[PBEsol on HSE06 geometries] BN [F-43m], S on N's site next to a vacancy of B, charge +1, spin 1/2, about Cs symmetry, nucleus: B with 3 N at 1.53 to 1.55 Å and 1 S at 1.89 Å, 3.08 Å from the atom with the most spin (remark: may be spin-contaminated): ¹¹B Fermi contact term A_iso = -11.9 MHz, axial part b of the boron-11 hyperfine tensor (where A∥ = a + 2b) = -2.91 MHz, ¹¹B quadrupolar coupling constant C_Q = 0.92 MHz, spin density integrated over the atom's Voronoi cell = -0.033 electrons